DFT results

GePbCSn (R3m) / rev-vdW-DF2 / atomic volume 24.2 A^3/atom